transition-state theory on ωB97M-V//r2SCAN+rVV10 predicts that the reaction O-Hf(C5H5)(NMe2)2* + MeOH → O-Hf(C5H5)(NMe2)(OMe)* + HNMe2 (co-reactant's ligand exchange; following O-H* + HfCp(NMe2)3 → O-Hf(C5H5)(NMe2)2* + HNMe2; the grafted Hf is bonded to one O of the surface) on α-cristobalite SiO2(101) with 4.9 Q3 silanols (single Si-OH) per nm² (cell cross-section 1.63 nm² parallel to the surface) (remark: r2SCAN+rVV10 missed its lab check on barriers; a higher saddle may lie on the way; a lower path may exist) has a log10 of the rate constant in s⁻¹ from the adsorbed state at 300 °C of 8.8 and a log10 of the rate constant in s⁻¹ from the adsorbed state at 400 °C of 9.4.